formula; symmetry; system; functional; remark; result
hexagonal SrPdIn; P6̄m2; -; r2SCAN+SOC; -; electronic DOS in a window of about ±0.4 eV centered on the Fermi energy 0.602 states/eV per atom
monoclinic NaY₂AgSe₄; P2/m; neutral v_Ag center, relative to the pure elements, supercell of 32 atoms; AM05; doubtful: it includes the strain energy of another functional's geometry; formation energy 0.45 eV
monoclinic Pd₇In₃; C2/m; -; PBEsol; -; heat of formation -0.51 eV atom⁻¹
WNi3; I4/mmm; (100) surface, 3.5 Å film; PBEsol+DMFT; -; "largest long-lived d-shell local moment in the paramagnetic state 0.161 Bohr magnetons; largest instantaneous d-shell moment m_inst 1.059 Bohr magnetons; quasiparticle mass enhancement 1.293"
tetragonal Mg₁₄AgIn; P4/mmm; neutral Nᵢ center, 32-site supercell; HSE12; -; electronic DOS in a window of about ±0.4 eV centered on the Fermi energy 0.335 states/eV per atom
trigonal Zr₂C; P3̄m1; Ti_Zr center, Ti doping level: 5.56%; HSEsol; -; electronic DOS in a window of about ±0.4 eV centered on the Fermi energy 0.514 states/eV per atom
RbK2Nb3O9; P3m1; -; r2SCAN; -; heat of formation -2.75 eV atom⁻¹
triclinic Sc₇Ga₅Ge₆O₃₀; P1; -; r2SCAN; -; m_e* 0.42 m₀
tetragonal YTi₂Co₃; P4/mmm; (110) slab, 6.3 Å thick; PBEsol; doubtful; electronic DOS in a window of about ±0.2 eV centered on the Fermi energy 0.979 states/eV per atom
FeCoSb4; P2/m; (110) surface, 8.4 Å film; PBEsol+DMFT; -; "largest long-lived d-shell local moment in the paramagnetic state 0.924 Bohr magnetons; largest instantaneous d-shell moment m_inst 1.904 Bohr magnetons; quasiparticle mass enhancement 1.639"
rhombohedral PdPt₂Sb₂; R3̄m; -; MACE-MPA-0 (machine-learned potential); without LO-TO splitting; highest phonon wavenumber at q = 0 (without LO–TO splitting) 166 cm⁻¹
orthorhombic Zn₂ZrGe₂; Cmcm; (001) slab, 9.5 Å thick; HSE06; -; WF 4.50 eV